Computed values

According to vdW-DF2, AlCl₃ adsorbed on the clean W(110) surface (molecular adsorbate, areal density 0.88 nm⁻²) (remark: at best metastable, as a reacted form is lower in r2SCAN+rVV10) has a shortest bond from adsorbate Al to surface W of 2.74 Å.